Relaxed structures from a DFT study of interstitial H near the interface of Al2O3 on In-terminated InP(001)

They can include metastable forms and reference structures, such as a clean host or a free molecule. Learned potentials proposed many of the starting structures, and made any amorphous part.

A periodic cell (Al58H3In56O98P48, net moment 1 μB), relaxed in r2SCAN:
263
Lattice="11.8136 0 0 0 11.8136 0 0.3338 0.4991 31.6408" pbc="T T T"
In 0.463 0.142 -0.002
In 8.999 3.054 0.147
O 7.892 10.848 0.068
In 11.494 6.289 0.168
In 2.744 3.353 0.267
In 6.068 0.037 0.39
In 8.896 9.222 0.911
In 2.915 9.095 0.99
P 4.473 4.84 1.551
P 7.391 1.79 1.689
P 10.204 4.696 1.689
P 1.482 1.723 1.8
P 7.215 7.566 1.774
P 10.616 10.804 1.839
P 1.327 7.427 1.871
P 4.514 10.687 2.023
In 11.695 3.192 3.088
In 5.878 3.358 3.072
In 8.933 0.319 3.191
In 3.08 6.103 3.218
In 8.758 6.178 3.219
In 11.823 9.148 3.299
In 2.913 0.353 3.363
In 5.969 9.076 3.382
P 1.26 4.818 4.559
P 4.55 1.79 4.699
P 7.358 4.67 4.73
P 10.287 7.655 4.712
P 7.473 10.645 4.732
P 10.334 1.798 4.753
P 4.4 7.638 4.799
P 1.529 10.578 4.8
H 1.753 3.797 5.425
In 5.995 0.266 6.205
In 11.823 0.274 6.172
In 8.851 3.237 6.224
In 5.957 6.19 6.199
In 11.737 6.238 6.235
In 8.893 9.156 6.221
In 2.982 9.131 6.29
In 3.356 2.941 6.555
P 1.5 1.71 7.732
P 7.413 1.756 7.736
P 10.344 4.696 7.714
P 1.479 7.641 7.718
P 7.417 7.668 7.7
P 4.485 10.629 7.711
P 10.38 10.62 7.702
P 4.526 4.757 7.787
In 2.992 0.231 9.228
In 8.904 0.267 9.186
In 11.843 3.238 9.19
In 2.95 6.185 9.21
In 8.894 6.2 9.183
In 5.945 9.135 9.185
In 11.829 9.133 9.186
In 5.995 3.235 9.256
P 10.393 1.732 10.665
P 4.465 1.752 10.668
P 1.49 4.711 10.675
P 7.454 4.734 10.696
P 4.479 7.629 10.657
P 10.38 7.646 10.678
P 1.483 10.595 10.679
P 7.432 10.596 10.662
In 5.98 0.29 12.127
In 2.977 3.234 12.124
In 8.943 3.241 12.131
In 2.958 9.079 12.095
In 8.894 9.111 12.143
In 11.839 0.255 12.189
In 5.965 6.188 12.179
In 11.84 6.173 12.186
P 4.461 10.564 13.486
P 1.489 1.803 13.611
P 7.46 1.79 13.585
P 4.471 4.681 13.604
P 1.508 7.659 13.65
P 10.335 10.576 13.644
P 10.397 4.668 13.668
P 7.488 7.614 13.668
In 3.026 0.266 14.917
In 5.983 9.197 14.987
In 8.909 0.325 15.096
In 5.936 3.198 15.086
In 2.99 6.138 15.073
In 11.756 9.049 15.143
In 11.837 3.209 15.21
In 8.941 6.097 15.198
P 4.638 1.48 16.448
P 4.607 7.602 16.448
P 1.411 10.754 16.375
P 7.28 10.782 16.484
P 1.563 4.712 16.611
P 10.404 1.661 16.686
P 7.422 4.584 16.653
P 10.49 7.461 16.757
In 2.967 9.131 17.455
In 8.817 9.13 17.557
In 3.039 2.934 17.654
In 6.31 6.443 17.971
In 0.324 0.416 18.203
In 8.835 3.001 18.194
O 1.482 7.957 18.354
In 6.035 0.349 18.466
In 0.474 6.166 18.484
O 7.287 8.118 18.602
O 1.501 2.02 18.772
O 7.777 1.394 19.14
O 4.432 3.301 19.146
H 9.592 4.1 19.295
O 2.647 10.152 19.311
O 8.6 10.243 19.372
O 4.288 0.665 19.738
O 3.344 5.969 19.663
Al 1.288 8.996 19.748
O 5.605 10.236 19.808
O 0.682 4.58 19.909
Al 7.115 9.295 19.93
Al 4.57 4.805 19.993
O 6.043 5.812 19.963
O 11.386 9.322 19.982
O 11.529 11.766 20.123
Al 1.091 2.898 20.233
Al 10.08 10.651 20.337
Al 3.952 10.831 20.324
O 11.704 6.924 20.623
Al 4.346 2.21 20.735
Al 7.934 1.391 20.953
O 11.369 2.45 20.973
O 6.218 2.144 21.108
Al 3.05 6.782 21.143
O 2.235 8.304 21.09
O 2.566 2.906 21.218
O 9.498 0.432 21.338
Al 0.41 5.472 21.399
O 7.123 8.219 21.383
Al 6.165 6.698 21.538
Al 10.931 8.32 21.494
O 4.72 3.987 21.576
O 9.536 9.537 21.618
O 8.494 3.037 21.683
Al 11.334 0.799 21.828
O 3.161 10.608 21.986
Al 10.221 3.236 22.112
Al 6.653 3.644 22.114
O 2.076 5.62 22.132
O 4.502 6.88 22.136
O 7.26 11.908 22.11
O 4.236 1.134 22.32
O 10.886 4.861 22.392
O 1.217 0.87 22.536
O 6.873 5.409 22.538
Al 3.028 4.042 22.586
O 9.827 7.362 22.618
Al 2.129 9.222 22.625
Al 8.434 8.544 22.68
O 0.308 9.036 22.669
Al 5.911 1.027 22.788
Al 8.905 11.477 23.004
Al 2.824 12.092 22.989
O 10.8 11.438 23.231
O 10.943 2.232 23.394
O 6.441 2.635 23.556
Al 10.202 5.998 23.64
O 1.569 3.689 23.753
O 2.847 8.065 23.785
O 4.109 4.704 23.867
O 8.492 9.95 23.866
Al 1.018 1.996 23.953
Al 3.778 6.522 23.981
O 7.568 7.667 24.009
Al 11.736 10.192 23.984
O 8.752 1.094 24.125
Al 7.172 5.981 24.237
O 1.756 10.304 24.231
O 8.881 5.148 24.399
O 2.756 1.2 24.527
O 11.684 6.322 24.581
O 6.083 12.199 24.553
Al 7.249 1.7 24.792
Al 1.143 5.063 24.87
O 5.279 6.798 24.862
Al 10.249 1.573 25.049
Al 2.37 8.945 25.253
Al 8.131 8.909 25.292
O 12.031 1.366 25.387
Al 5 4.502 25.381
O 6.742 4.708 25.393
O 2.581 5.91 25.39
O 10.959 9.514 25.407
O 6.317 9.517 25.574
O 9.415 7.533 25.731
Al 8.484 4.073 25.835
O 10.176 3.262 25.905
Al 11.339 7.724 25.865
Al 6.018 11.191 26.019
Al 3.647 1.352 26.054
O 4.586 2.907 26.115
Al 5.373 8.117 26.066
O 7.769 2.453 26.242
O 1.007 4.235 26.444
O 1.216 8.272 26.374
O 3.7 8.718 26.362
O 9.695 12.205 26.423
O 4.51 11.756 26.718
O 8.554 9.662 26.899
Al 10.234 10.463 26.889
Al 0.71 0.932 26.99
O 4.492 5.268 27.011
Al 11.358 3.555 27.213
Al 2.599 5.042 27.15
O 11.082 6.501 27.189
Al 9.316 6.594 27.22
O 6.562 7.399 27.226
O 12.03 11.126 27.227
O 2.352 1.404 27.296
O 8.683 4.971 27.372
O 6.883 12.033 27.358
Al 8.406 1.172 27.516
Al 2.57 8.044 27.749
Al 4.815 3.582 27.878
O 11.496 1.963 28.009
O 1.903 6.38 28.113
Al 5.578 6.252 28.257
Al 7.631 8.785 28.253
O 3.07 3.747 28.363
O 10.779 9.389 28.427
O 4.144 7.489 28.514
Al 5.345 12.101 28.508
O 4.864 2.012 28.611
O 6.227 4.52 28.568
Al 12.061 6.098 28.562
O 8.834 7.414 28.646
O 6.065 9.623 28.629
O 8.769 2.553 28.677
Al 7.974 4.119 28.805
O 11.646 4.392 28.801
O 1.955 9.487 28.848
Al 0.359 10.36 28.787
Al 3.04 1.885 28.928
O 9.168 11.992 28.953
O 3.654 11.896 29.319
Al 10.504 1.279 29.356
Al 5.15 8.481 29.576
Al 9.987 8.355 29.682
O 11.452 7.083 29.809
O 8.432 9.46 29.782
O 6.109 7.013 29.898
O 11.701 11.737 29.86
Al 2.99 10.454 29.955
Al 8.007 11.135 29.964
O 6.422 11.984 29.984
O 1.722 2.134 30.132
Al 0.545 3.47 30.164
O 8.298 4.725 30.434
O 10.891 2.463 30.726
O 4.134 9.319 30.707
H 4.257 3.019 30.913
O 1.239 4.729 31.193
O 10.353 8.425 31.443
O 2.065 10.818 31.402
In 6.967 6.113 31.562

A periodic cell (Al58H3In56O98P48, charge +1), relaxed in HSE06:
263
Lattice="11.8136 0 0 0 11.8136 0 0.3338 0.4991 31.6408" pbc="T T T"
In 11.436 6.268 0.138
O 7.89 10.811 0.073
In 8.969 3.045 0.186
In 0.366 11.792 0.198
In 6.101 11.804 0.462
In 8.897 9.2 0.887
In 2.942 9.06 0.981
H 4.153 3.801 1.384
P 7.446 1.732 1.75
P 10.281 4.636 1.727
P 1.542 1.69 1.762
P 1.386 7.352 1.817
P 7.343 7.464 1.82
P 4.908 4.881 1.878
P 10.609 10.679 1.946
P 4.563 10.598 2.042
In 11.841 3.184 3.188
In 8.985 0.284 3.273
In 3.05 6.079 3.306
In 8.9 6.092 3.309
In 3.033 0.343 3.363
In 6.148 3.23 3.385
In 0.117 9.043 3.354
In 5.989 8.984 3.408
P 1.563 4.578 4.714
P 7.522 10.546 4.726
P 4.581 1.762 4.776
P 10.424 1.753 4.77
P 4.457 7.569 4.825
P 10.414 7.568 4.762
P 1.606 10.567 4.775
P 7.537 4.669 4.9
In 0.082 0.226 6.218
In 6.028 0.204 6.224
In 0.115 6.102 6.216
In 8.967 9.076 6.243
In 3.045 3.169 6.259
In 9.001 3.172 6.332
In 5.98 6.124 6.3
In 3.039 9.109 6.295
P 1.564 1.687 7.706
P 7.479 1.681 7.727
P 4.499 4.644 7.736
P 10.474 4.666 7.749
P 1.555 7.601 7.708
P 7.472 7.625 7.719
P 4.543 10.574 7.722
P 10.43 10.563 7.7
In 3.041 0.223 9.194
In 8.958 0.208 9.203
In 0.111 3.164 9.214
In 5.995 3.17 9.195
In 3.032 6.133 9.197
In 8.96 6.146 9.188
In 5.998 9.089 9.21
In 11.886 9.079 9.185
P 7.475 4.669 10.642
P 1.537 10.566 10.647
P 4.507 1.709 10.659
P 10.434 1.688 10.668
P 1.552 4.678 10.67
P 4.524 7.588 10.66
P 10.428 7.606 10.673
P 7.476 10.557 10.672
In 6.011 0.253 12.124
In 3.024 3.195 12.119
In 8.96 3.199 12.11
In 2.993 9.05 12.083
In 8.936 9.065 12.143
In 11.887 0.209 12.176
In 6.015 6.131 12.156
In 11.889 6.131 12.175
P 4.486 10.536 13.481
P 1.525 1.766 13.599
P 7.482 1.758 13.577
P 4.511 4.646 13.594
P 10.417 4.638 13.637
P 1.539 7.632 13.637
P 10.373 10.542 13.627
P 7.512 7.575 13.652
In 3.051 12.044 14.919
In 6.001 9.158 14.973
In 8.927 0.278 15.07
In 5.964 3.167 15.081
In 3.023 6.106 15.05
In 11.787 9.026 15.13
In 11.855 3.182 15.174
In 8.971 6.066 15.176
P 4.613 7.579 16.44
P 1.425 10.735 16.379
P 4.646 1.468 16.451
P 7.29 10.754 16.465
P 10.406 1.644 16.645
P 7.443 4.572 16.637
P 1.576 4.688 16.583
P 10.502 7.445 16.734
In 2.964 9.097 17.455
In 8.813 9.098 17.54
In 3.036 2.916 17.65
In 6.32 6.419 17.958
In 0.311 0.431 18.17
In 8.828 2.962 18.16
In 0.483 6.149 18.447
O 1.475 7.941 18.361
In 6.03 0.332 18.452
O 7.284 8.097 18.589
O 1.484 2.027 18.77
O 7.745 1.391 19.141
O 4.4 3.306 19.155
H 9.586 4.022 19.292
O 2.665 10.119 19.306
O 8.604 10.214 19.351
O 4.294 0.664 19.747
O 3.316 5.969 19.676
Al 1.286 8.984 19.748
O 5.612 10.243 19.795
O 0.649 4.589 19.9
Al 7.111 9.282 19.904
Al 4.541 4.809 19.998
O 6.013 5.816 19.953
O 11.397 9.339 20.002
O 11.488 11.785 20.081
Al 1.077 2.911 20.227
Al 10.067 10.644 20.32
Al 3.951 10.83 20.316
O 11.689 6.939 20.625
Al 4.334 2.217 20.732
Al 7.913 1.408 20.951
O 11.365 2.458 20.993
O 6.202 2.165 21.117
Al 3.024 6.787 21.147
O 2.223 8.313 21.104
O 2.546 2.917 21.22
O 9.477 0.439 21.331
Al 0.383 5.485 21.387
O 7.106 8.219 21.37
Al 6.144 6.701 21.523
Al 10.923 8.329 21.496
O 4.699 4 21.583
O 9.524 9.541 21.609
O 8.479 3.048 21.688
Al 11.317 0.79 21.785
O 3.136 10.635 21.98
Al 10.204 3.244 22.112
Al 6.638 3.659 22.112
O 2.047 5.63 22.137
O 4.483 6.887 22.135
O 7.249 11.946 22.134
O 4.223 1.157 22.329
O 10.862 4.874 22.391
O 1.183 0.888 22.537
O 6.862 5.425 22.537
Al 3.007 4.058 22.58
O 9.802 7.376 22.62
Al 2.112 9.244 22.623
Al 8.413 8.557 22.667
O 0.292 9.043 22.682
Al 5.896 1.059 22.795
Al 8.895 11.5 22.994
Al 2.801 12.125 22.971
O 10.79 11.459 23.212
O 10.909 2.28 23.428
O 6.434 2.66 23.56
Al 10.179 6.011 23.631
O 1.548 3.707 23.753
O 2.838 8.089 23.784
O 8.477 9.97 23.848
Al 0.964 2.026 23.935
O 4.081 4.73 23.869
Al 3.764 6.547 23.955
O 7.533 7.701 24.011
Al 11.719 10.213 23.97
O 8.743 1.09 24.151
Al 7.166 6.006 24.228
O 1.733 10.314 24.234
O 8.863 5.192 24.439
O 2.726 1.215 24.521
O 6.062 0.427 24.588
O 11.651 6.354 24.579
Al 7.245 1.725 24.786
Al 1.115 5.096 24.84
O 5.247 6.824 24.867
Al 10.207 1.622 25.07
Al 2.347 8.955 25.245
Al 8.107 8.954 25.277
O 11.992 1.44 25.408
Al 4.971 4.561 25.381
O 6.711 4.756 25.401
O 2.549 5.936 25.379
O 10.943 9.57 25.414
O 6.296 9.568 25.598
O 9.375 7.596 25.736
O 10.114 3.295 25.946
Al 8.427 4.121 25.88
Al 11.303 7.77 25.85
Al 3.641 1.395 26.021
Al 5.35 8.155 26.046
O 4.561 2.959 26.133
Al 6.014 11.246 26.066
O 7.735 2.489 26.235
O 0.963 4.282 26.426
O 1.19 8.311 26.379
O 3.674 8.739 26.367
O 9.677 0.473 26.492
O 4.513 11.841 26.761
O 8.532 9.723 26.888
Al 10.205 10.518 26.881
Al 0.685 0.977 26.98
O 4.452 5.325 27.011
Al 2.558 5.09 27.108
Al 11.331 3.582 27.18
Al 9.275 6.642 27.209
O 11.036 6.565 27.175
O 2.328 1.43 27.261
O 6.501 7.459 27.258
O 11.997 11.188 27.255
O 8.6 5.041 27.418
O 6.867 12.089 27.428
Al 8.36 1.286 27.571
Al 2.544 8.077 27.745
Al 4.766 3.65 27.88
O 11.524 2.015 28.082
O 1.871 6.411 28.104
Al 7.615 8.845 28.237
O 3.011 3.784 28.31
Al 5.502 6.319 28.267
O 10.76 9.442 28.425
Al 12.02 6.138 28.527
Al 5.328 12.197 28.547
O 6.127 4.623 28.634
O 4.104 7.539 28.551
O 8.797 7.459 28.644
O 4.82 2.106 28.688
O 8.53 2.662 28.739
O 11.512 4.451 28.737
O 6.071 9.683 28.654
Al 0.364 10.366 28.772
Al 2.999 1.924 28.852
Al 7.859 4.243 28.886
O 1.952 9.53 28.858
O 9.152 12.094 29.016
O 3.608 11.968 29.326
Al 10.586 1.188 29.399
Al 5.132 8.551 29.565
Al 9.971 8.389 29.655
O 11.435 7.122 29.786
O 8.435 9.515 29.758
O 11.769 11.724 29.918
Al 0.36 3.456 30.042
O 6.056 7.076 29.958
Al 2.973 10.516 29.968
Al 7.97 11.177 29.957
O 6.388 12.034 30.045
O 1.753 2.29 30.124
O 8.124 4.811 30.608
O 10.808 2.447 30.702
O 4.134 9.39 30.698
H 4.251 4.059 30.886
O 0.984 4.733 31.099
O 10.321 8.411 31.418
In 2.726 3.68 31.535
O 2.089 10.825 31.453
In 6.905 6.26 31.61

A periodic cell (Al58H3In56O98P48, net moment 1 μB), relaxed in HSE06:
263
Lattice="11.8136 0 0 0 11.8136 0 0.3338 0.4991 31.6408" pbc="T T T"
O 7.9 10.803 0.057
In 0.309 11.808 0.142
In 9.008 3.088 0.238
In 11.432 6.302 0.18
In 6.126 0.007 0.448
In 8.863 9.185 0.943
In 2.929 9.089 0.984
H 3.95 3.951 1.507
P 1.479 1.691 1.771
P 7.419 1.782 1.757
P 10.276 4.688 1.779
P 4.794 5.011 1.916
P 1.361 7.406 1.86
P 7.239 7.53 1.867
P 10.572 10.719 1.946
P 4.548 10.648 2.033
In 11.834 3.23 3.215
In 8.95 0.331 3.281
In 6.051 3.32 3.337
In 8.826 6.17 3.302
In 3.003 0.376 3.355
In 3.006 6.118 3.381
In 0.08 9.099 3.366
In 5.992 9.073 3.453
P 4.539 1.813 4.777
P 10.395 1.798 4.784
P 1.499 4.634 4.785
P 10.369 7.621 4.777
P 1.579 10.613 4.795
P 7.491 10.645 4.791
P 7.486 4.706 4.889
P 4.424 7.656 4.862
In 11.866 0.274 6.224
In 11.863 6.16 6.245
In 5.985 0.29 6.25
In 3.013 3.215 6.267
In 8.956 3.225 6.322
In 5.946 6.179 6.289
In 8.933 9.133 6.253
In 3.008 9.165 6.325
P 1.536 1.731 7.727
P 4.476 4.692 7.746
P 1.517 7.649 7.735
P 7.442 7.668 7.732
P 10.405 10.61 7.721
P 7.45 1.747 7.758
P 10.421 4.708 7.773
P 4.512 10.636 7.752
In 3.009 0.272 9.214
In 8.93 0.256 9.206
In 5.966 3.229 9.212
In 11.89 3.208 9.216
In 3.003 6.175 9.197
In 8.92 6.192 9.202
In 5.969 9.134 9.211
In 11.856 9.125 9.201
P 10.411 1.726 10.682
P 4.485 1.754 10.678
P 1.526 4.715 10.68
P 7.448 4.714 10.672
P 4.5 7.627 10.669
P 10.401 7.645 10.69
P 1.512 10.607 10.671
P 7.454 10.595 10.682
In 5.99 0.29 12.128
In 2.998 3.235 12.126
In 8.94 3.237 12.117
In 2.972 9.084 12.088
In 11.861 0.247 12.186
In 5.987 6.176 12.169
In 11.866 6.167 12.178
In 8.912 9.104 12.151
P 4.471 10.565 13.489
P 1.508 1.798 13.611
P 7.469 1.787 13.586
P 4.491 4.679 13.605
P 10.403 4.668 13.649
P 1.523 7.661 13.646
P 10.353 10.574 13.643
P 7.497 7.609 13.667
In 3.035 0.259 14.921
In 5.984 9.188 14.978
In 8.913 0.312 15.08
In 5.948 3.196 15.08
In 3.004 6.134 15.057
In 11.772 9.052 15.132
In 11.842 3.21 15.181
In 8.956 6.093 15.181
P 4.644 1.486 16.448
P 4.605 7.601 16.443
P 1.415 10.755 16.384
P 7.284 10.773 16.475
P 7.432 4.589 16.641
P 1.568 4.708 16.593
P 10.401 1.668 16.656
P 10.496 7.464 16.739
In 2.955 9.116 17.45
In 8.809 9.114 17.54
In 3.035 2.933 17.644
In 6.31 6.436 17.958
In 0.303 0.443 18.177
In 8.823 2.985 18.167
In 6.036 0.342 18.447
O 1.48 7.946 18.363
In 0.473 6.161 18.456
O 7.285 8.106 18.589
O 1.495 2.028 18.763
O 7.761 1.391 19.135
O 4.409 3.301 19.15
H 9.573 4.056 19.295
O 2.673 10.12 19.312
O 8.616 10.213 19.36
O 4.303 0.656 19.736
O 3.336 5.966 19.677
Al 1.3 8.984 19.755
O 5.621 10.236 19.806
O 0.67 4.586 19.897
Al 7.121 9.282 19.913
Al 4.558 4.802 19.997
O 6.026 5.812 19.95
O 11.41 9.331 20.01
O 11.502 11.778 20.088
Al 1.09 2.906 20.223
Al 10.083 10.639 20.329
Al 3.965 10.823 20.318
O 11.698 6.927 20.623
Al 4.345 2.208 20.725
Al 7.93 1.391 20.945
O 11.373 2.451 20.97
O 6.216 2.147 21.105
O 2.235 8.301 21.105
O 2.559 2.908 21.217
Al 3.044 6.778 21.151
O 9.493 0.425 21.335
Al 0.403 5.475 21.386
O 7.123 8.207 21.369
Al 6.159 6.69 21.524
Al 10.937 8.32 21.499
O 4.716 3.983 21.577
O 9.536 9.532 21.615
O 8.493 3.033 21.678
Al 11.325 0.794 21.806
O 3.156 10.614 21.983
Al 10.22 3.233 22.098
Al 6.651 3.638 22.106
O 2.065 5.618 22.135
O 4.501 6.877 22.138
O 7.26 11.917 22.112
O 4.238 1.136 22.311
O 10.884 4.858 22.386
O 1.204 0.867 22.527
O 6.875 5.404 22.524
Al 3.022 4.044 22.58
O 9.822 7.361 22.617
Al 2.125 9.227 22.629
Al 8.428 8.537 22.669
O 0.306 9.028 22.684
Al 5.911 1.033 22.778
Al 8.902 11.47 22.991
Al 2.82 12.106 22.964
O 10.798 11.436 23.224
O 10.933 2.231 23.385
O 6.447 2.632 23.547
Al 10.204 5.997 23.63
O 1.563 3.688 23.75
O 2.849 8.067 23.786
Al 1.001 1.998 23.935
O 4.098 4.712 23.863
O 8.481 9.943 23.852
Al 3.776 6.527 23.965
O 7.546 7.667 24
Al 11.731 10.192 23.982
O 8.747 1.076 24.126
Al 7.195 5.972 24.215
O 1.748 10.297 24.233
O 8.884 5.15 24.394
O 2.746 1.206 24.505
O 6.072 0.391 24.558
O 11.677 6.324 24.578
Al 7.246 1.694 24.779
Al 1.139 5.067 24.856
O 5.255 6.787 24.883
Al 10.237 1.569 25.032
Al 2.364 8.941 25.249
Al 8.116 8.912 25.28
O 12.016 1.383 25.383
Al 4.993 4.556 25.382
O 6.741 4.719 25.379
O 2.577 5.905 25.392
O 10.957 9.526 25.414
O 6.3 9.526 25.584
O 9.399 7.54 25.716
Al 8.469 4.073 25.828
O 10.152 3.252 25.884
Al 11.33 7.737 25.854
Al 3.646 1.379 26.02
Al 6 11.204 26.031
O 4.583 2.937 26.112
Al 5.356 8.12 26.071
O 7.755 2.451 26.23
O 0.983 4.251 26.43
O 1.211 8.278 26.371
O 3.687 8.731 26.366
O 9.694 12.216 26.43
O 4.504 11.803 26.726
O 8.544 9.666 26.887
Al 10.221 10.467 26.894
Al 0.683 0.949 26.981
O 4.492 5.292 27.026
Al 2.583 5.065 27.133
Al 11.331 3.564 27.171
O 11.069 6.548 27.187
Al 9.307 6.604 27.205
O 6.545 7.415 27.237
O 12.006 11.153 27.247
O 2.332 1.414 27.253
O 8.688 4.972 27.362
O 6.862 12.046 27.375
Al 8.393 1.171 27.501
Al 2.552 8.059 27.752
Al 4.814 3.605 27.865
O 11.517 1.998 28.043
O 1.882 6.388 28.116
Al 7.617 8.787 28.24
O 3.057 3.756 28.311
Al 5.57 6.264 28.269
O 10.762 9.419 28.443
O 4.127 7.506 28.515
Al 5.333 12.141 28.53
O 8.789 2.543 28.647
O 6.241 4.527 28.56
Al 12.033 6.118 28.56
O 8.82 7.415 28.635
O 6.064 9.635 28.64
O 4.841 2.054 28.655
O 11.539 4.425 28.736
Al 3.013 1.9 28.849
Al 7.993 4.112 28.804
Al 0.339 10.389 28.802
O 1.932 9.516 28.855
O 9.136 11.982 28.949
Al 10.441 1.293 29.343
O 3.618 11.93 29.305
Al 5.134 8.497 29.57
Al 9.967 8.364 29.674
O 11.433 7.101 29.815
O 8.411 9.45 29.766
O 6.077 7.018 29.915
O 11.693 11.776 29.884
Al 2.968 10.487 29.959
Al 7.97 11.118 29.952
O 6.402 12.004 30.02
O 1.767 2.271 30.118
Al 0.38 3.446 30.064
O 8.316 4.678 30.448
O 10.814 2.454 30.715
O 4.119 9.349 30.691
H 4.315 3.897 30.93
O 1.022 4.724 31.105
O 10.315 8.428 31.439
O 2.061 10.832 31.422
In 7.037 6.145 31.539
In 2.752 3.648 31.565
